Calculated properties

gas-phase reaction GaCl3(AsH3) → GaCl3 + AsH3
functional: ωB97M(2)//PBE0-D3(BJ)
remark: this method missed its lab check
bond dissociation enthalpy at 298 K: 52.5 kJ/mol

FeSi-type ruthenium monosilicide (space group #198), aluminum interstitial defect (Al(i))
functional: r2SCAN meta-GGA
r_min(Al–Si), charge state q = +3: 2.25 Å
r_min(Al–Si), charge state q = +2: 2.25 Å

Cd at the Σ9 symmetric tilt grain boundary with [1-10] tilt axis and (221) habit plane in fcc Al, one segregated atom for every 0.96 nm² of boundary
functional: RPBE
remark: only its sign in r2SCAN was checked against measurements
change in ideal work of separation per segregant atom, Rice-Wang thermodynamic model, segregant remaining at its as-fractured site (negative if embrittling): -0.42 eV

gaseous Rh(C2H4)2, name: bis(ethylene)rhodium
functional: B2GP-PLYP-D3(BJ)//ωB97X-D3(BJ)
remark: not checked against measurements; a ground state's spin is unsure
adiabatic ionisation energy: 6.85 eV

wurtzite GaN alloyed with Sc at 8.33% of the cation sites, (0001)-oriented film at +1% epitaxial strain, biaxial, one Ga44Sc4N48 special quasirandom structure, uniform switching through the hexagonal layered (h-BN-type) phase
functional: r²SCAN+rVV10
remark: not checked against measurements
energy barrier for polarization reversal: 462.5 meV per formula unit
energy of the switched state referenced to the as-built state, dopants staying on the same sites: 0.0 meV per formula unit

α-cristobalite SiO2(101) with 4.9 single silanols per nm², reaction O-WCl4* + AlMe3 → O-WMeCl3* + AlMe2Cl (ligand swap with a co-reactant; following O-H* + WCl5 → O-WCl4* + HCl; the grafted W is bonded to one O and one OH of the surface), 1.63 nm² cell
functional: r²SCAN+rVV10
TS distance between the W and C atoms that become bonded: 2.22 Å
TS distance between the Al and Cl atoms that become bonded: 2.21 Å
transition-state interatomic distance of the C–Al bond broken in the reaction: 2.34 Å
transition-state interatomic distance of the W–Cl bond broken in the reaction: 2.61 Å
lower bound on the imaginary vibrational wavenumber of the transition state: 25 cm⁻¹

gaseous CF3C≡CF⁺, doublet, cation of: tetrafluoropropyne
functional: ωB97X-D3(BJ)
shortest carbon–fluorine bond length: 1.218 Å
longest C–F bond distance: 1.321 Å
smallest carbon-carbon bond distance: 1.240 Å
length of the longest carbon–carbon bond: 1.534 Å

InGaZnO4 in the amorphous state, In atom (bonded to 5 O at 2.08 to 2.30 Å), pristine, quenched model 8
functional: r²SCAN with semicore states
remark: such values missed their lab check, which had only other elements; a learned potential made the glass; the sign means little, as η is near 1
C_Q (e²qQ/h) of ¹¹⁵In: -244 MHz

asymmetric 61.9° grain boundary (1 -5 5)/(-7 -1 1) (Σ17) in L12 Al3Li
functional: r2SCAN meta-GGA
remark: not checked against measurements; sensitive to the k-points
grain boundary energy: 0.46 J m⁻²

cobalt disilicide (space group #225), CaF2-type, under pure shear stress on (111) along [-1-12]
functional: r2SCAN meta-GGA
Cauchy shear stress at 1.4% shear strain: 0.84 GPa
Cauchy shear stress at 3.5% shear strain: 2.02 GPa
Cauchy shear stress at 7% shear strain: 3.78 GPa
Cauchy shear stress at 10.5% shear strain: 5.12 GPa

non-crystalline In–Ga–Zn oxide with [In]:[Ga]:[Zn] = 1:3:6, O atom (neighbours Ga at 1.81 Å (which has 4 O), Zn at 1.88 Å (4 O), Zn at 1.91 Å (4 O); 2.96 Å from the defect) at an O vacancy (charge +2; the missing O was bonded to 1 Ga and 3 Zn; nearest metals Zn at 2.0 Å, Zn at 2.5 Å, Zn at 2.7 Å, Ga at 2.8 Å and Ga at 3.1 Å)
functional: r²SCAN with a full core hole
remark: such values missed their lab check; a learned potential made the glass; includes a lasting rearrangement of the glass
change in oxygen K-edge X-ray absorption onset energy from that of the same atom without the defect: -0.52 eV
shift in the center of gravity of the O K-edge absorption relative to the same atom without the defect: 0.38 eV

the gas-phase reaction Sc(NMe2)3 + NH3 → Sc(NH2)(NMe2)2 + HNMe2
functional: ωB97M-V//PBE0-D3(BJ)
remark: not checked against measurements; the saddle lies below the separated products; the reactants first form a complex; the barrier from the reactants' complex may be much higher
apparent enthalpy barrier of the single step at 298 K, relative to infinitely separated reactants: -50.5 kJ/mol
one-step free-energy barrier at T = 298 K and p = 1 bar, measured from the isolated reactants: -9 kJ/mol
one-step free-energy barrier at T = 500 K and p = 1 bar, measured from the isolated reactants: 20 kJ/mol
one-step free-energy barrier at T = 700 K and p = 1 bar, measured from the isolated reactants: 48 kJ/mol

IrAl (space group #221), hydrogen interstitial defect (H(i))
functional: r²SCAN + defect scattering theory
remark: not checked against measurements; spin-orbit coupling would change it
specific residual resistivity (dilute limit): 9.64 μΩ cm per at.%

W_6 cluster on a 1T-PtSe2 monolayer, lowest-lying isomer found, unreacted with the support
functional: rev-vdW-DF2
remark: the same calculation in r2SCAN+rVV10 missed its lab check; a larger cell may hold a lower, longer shape; includes a reaction with the surface; rests on an intact structure that is metastable against reacting with the surface
island binding energy per atom with respect to well-separated adatoms (> 0 if bound): -1.15 eV

dissociation of adsorbed OH into H and O adatoms on Si-terminated PtSi(011) (lattice constants b < a < c)
functional: rev-vdW-DF2
remark: this method missed its lab check
activation energy from the adsorbed reactant: 1.55 eV

substitutional In on the N site (In_N) in freestanding monolayer h-BN
functional: HSE06 hybrid DFT
remark: such values missed their lab check
ε(+/0) − Ev: 1.71 eV
CTL (+1/0) w.r.t. vacuum: -4.86 eV
ε(0/-) − Ev: 4.85 eV
CTL (0/-1) w.r.t. vacuum: -1.72 eV

Rh(211) surface reaction C6H6* + O* → c-CCHCHCHCHCH* + OH*
functional: rev-vdW-DF2
remark: not checked against measurements
reaction energy with each species adsorbed separately: 0.12 eV

polar orthorhombic (Pca21) HfO2 with Er on 6.25% of the cation sites and compensating vacancies on 1.56% of the O sites, stress-free, one quasi-random Hf30Er2O63 cell, single domain, axis 1 the long one and 3 along the polarization as counted from fluorite
functional: DFT-LDA
remark: not checked against measurements
piezoelectric coefficient e33: -1.39 C m⁻²
piezoelectric coefficient e31: -1.02 C m⁻²
piezoelectric coefficient e32: -1.30 C m⁻²
piezoelectric coefficient e15: -0.11 C m⁻²
piezoelectric coefficient e24: 0.69 C m⁻²

gaseous GeMe2(SiMe3), name: dimethyl(trimethylsilyl)germanium
functional: ωB97M-V//ωB97X-D3(BJ)
remark: not checked against measurements
adiabatic ionisation energy: 5.98 eV

Cu(111) (clean surface), reaction Hf(NMe2)4 → C8H23HfN4* + H* (by C-H scission; Hf(NMe2)4 = tetrakis(dimethylamido)hafnium) at a full inhibitor layer of pivalic acid (bound by tBuCOOH → C5H9O2* + ½ H2; 3.4 per nm²), 1.48 nm² supercell, gas pressure 10 Pa
functional: transition-state theory on optB88-vdW//r²SCAN+rVV10
remark: not checked against measurements; a product has no bond to the surface, and might desorb; the inhibitors move aside, over an unknown barrier; with estimated vibrations
common logarithm of the rate coefficient for the reverse process (per second) at 250 °C: 8.0

otherwise H-covered Ge(001)-2×1 at ε∥ = −3.0%, reaction Cl* + H* → HCl(g) (recombinative desorption; both atoms leave one Ge atom) with both atoms from the first of two neighbouring top atoms that aren't dimerised (GeH-Cl and GeH-H), surface supercell of 2.41 nm²
functional: ωB97M-V//r²SCAN+rVV10
remark: r2SCAN+rVV10 missed its lab check on barriers
energy barrier: 2.16 eV
reverse barrier height with respect to the products in their adsorbed state: 0.81 eV

amorphous oxide of In and Ga in the atomic ratio 3:1, metal atom (of those within 4 Å) whose 1s level changes most at an O vacancy (charge +2)
functional: HSE06 ΔSCF on r²SCAN geometries
remark: not checked against measurements; a learned potential made the glass; without the cell's charged background, about 0.2 eV higher per unit of positive charge; some sites include a lasting rearrangement of the glass
Ga 2p XPS binding-energy shift from the element's average in the defect-free film (mean over 4 Ga-occupied sites): 0.07 eV
lowest Ga 2p chemical shift from the mean gallium binding energy in the defect-free film (4 sites where the atom is gallium): -0.64 eV
shift in Ga 2p core-electron binding energy (ΔCEBE) from the Ga average of the film without defects, maximum of 4 gallium sites: 0.46 eV
In 3d XPS binding-energy shift from the element's average in the defect-free film (mean over 12 In-occupied sites): 0.29 eV
lowest In 3d chemical shift from the mean indium binding energy in the defect-free film (12 sites where the atom is indium): -0.16 eV
shift in In 3d core-electron binding energy (ΔCEBE) from the In average of the film without defects, maximum of 12 indium sites: 0.78 eV

the reaction CH3C(CH)N* → CH3CN* + CH* on Mo(110)
functional: harmonic transition-state theory on rev-vdW-DF2
remark: this method missed its lab check on barriers
log10 of the rate constant of the forward reaction in s⁻¹ at 200 °C: 7.2
log10 of the rate constant of the forward reaction in s⁻¹ at 300 °C: 8.3
log10 of the rate constant of the forward reaction in s⁻¹ at 400 °C: 9.0
log10 of the reverse rate coefficient in s⁻¹ per surface site at 300 °C, for unit coverages of the reacting species: 1.4

non-crystalline In–Ga–Zn oxide with [In]:[Ga]:[Zn] = 4:2:3, O atom (bonded to 3 In; 3.43 Å from the defect) at interstitial H (charge +1; as a hydroxyl; nearest metals Zn at 2.4 Å, In at 2.4 Å, In at 2.7 Å, In at 2.8 Å and In at 3.0 Å)
functional: HSE06 on r²SCAN geometries
remark: such values missed their lab check; a learned potential made the glass
oxygen-17 quadrupolar coupling C_Q: 5.06 MHz

amorphous Al2O3 layer between (001)-oriented TiN electrodes with an additional 5.2 oxygen atoms per square nanometre, N atom (bonded to 6 Ti at 2.10 to 2.15 Å; 3.0 Å from the defect's centre; 2.2 Å into the electrode from the electrode's outer plane) at an N vacancy (4.3 Å into the electrode from the electrode's outer plane) in a stack
functional: LAK ΔSCF on r²SCAN geometries
remark: atoms' shifts narrowly missed their lab check; one small model of the interface; the stack has a lower, rebuilt form
N 1s chemical shift relative to the same atom in the absence of the defect: 0.09 eV

gas-phase addition reaction of MoOCl3 with CH3OH giving Mo(CH3O)(OH)Cl3
functional: transition-state theory with Eckart tunneling on PW6B95-D3(BJ)//ωB97X-D3(BJ)
remark: not checked against measurements; may be far slower at low pressure
log10 of the high-pressure-limit rate constant (cm³ molecule⁻¹ s⁻¹) at 100 °C: -23.3
log10 of the high-pressure-limit rate constant (cm³ molecule⁻¹ s⁻¹) at 200 °C: -21.8
log10 of the high-pressure-limit rate constant (cm³ molecule⁻¹ s⁻¹) at 300 °C: -20.6
log10 of the high-pressure-limit rate constant (cm³ molecule⁻¹ s⁻¹) at 400 °C: -19.7

O vacancy in the vicinity of the a-Al2O3/a-HfO2 interface, 1.9 Å into the amorphous HfO2 from interface 1, total charge 0, reaction: the O vacancy + H2 → 2 H on its cations
functional: RPBE
remark: one path at one site in one model; not checked against measurements
activation energy of the forward reaction: 0.09 eV
reverse barrier: 1.22 eV
energy of reaction (final minus initial state): -1.13 eV

gas-phase ion-pair formation e⁻ + NiH(acac) → NiH⁺ + acac⁻ + e⁻, acac: acetylacetonato
functional: r²SCAN-D4//ωB97X-D3(BJ)
remark: not checked against measurements
thermochemical reaction threshold ΔE(0 K): 9.68 eV

2H-tungsten disulfide (space group #194), hydrogen–carbon defect pair (H(i)–C(S)), 2H polytype, at the measured lattice, charge -1, atom: S with 3 W at 2.40 Å and 1 C at 2.77 Å, 2.8 Å from the defect
functional: r2SCAN meta-GGA
net Bader charge on S in the ground state: -0.69 e
Bader charge difference Δq of S (defective minus pristine crystal): 0.00 e

isolated Rb⁰–Te⁰ atom pair, lowest state found, referenced to the free atoms
functional: scalar-relativistic r²SCAN
remark: not checked against measurements
interatomic potential at 2.2 Å: 2.032 eV
interatomic potential at 2.4 Å: -0.122 eV
interatomic potential at 2.6 Å: -1.262 eV

freestanding ZrO2 membrane with (010) faces and 6 cation layers, derived from the antipolar orthorhombic Pbca polymorph, indexed with a = 10.1 Å, b = 5.3 Å, c = 5.1 Å, clean slab biaxially strained by +3%
functional: r²SCAN+rVV10
remark: not checked against measurements; it may have no barrier to the lower form; only metastable
σ_surf along the 5.24 Å cell vector (tension-positive convention): -5.46 N/m
surface stress f⊥ (perpendicular to the 5.24 Å cell edge, positive for tension): -3.67 N/m
magnitude of the surface shear stress along the 5.24 Å cell edge: 1.21 N/m

bare W(110) versus amorphous Si3N4 with surface densities of 4.3 nm⁻² NH2 and 4.3 nm⁻² NH, initial uptake of MoCl5 after the inhibitor CF3COOH (100 Pa; a full layer wherever it stays), precursor pressure at the surface 10 Pa
functional: transition-state theory on rev-vdW-DF2//r²SCAN+rVV10 (no better than guessing on published processes)
remark: this method missed its lab check on sticking probabilities; first steps on ideal surfaces, not a film's selectivity; one patch of a glass that a learned potential made; the limits are for a further step that takes 1 s or no time; the slab has a lower form; this approach missed its lab check on selectivity; uptake on Si3N4 is rough; uptake on W(110) is rough
minimum log10 ratio of the uptake rate on W(110) to that on Si3N4 at 250 °C: 19.6
minimum log10 ratio of the uptake rate on W(110) to that on Si3N4 at 400 °C: 12.6
upper bound on log10 of the uptake-rate ratio, W(110) to Si3N4, at 250 °C: 22.5
upper bound on log10 of the uptake-rate ratio, W(110) to Si3N4, at 400 °C: 18.8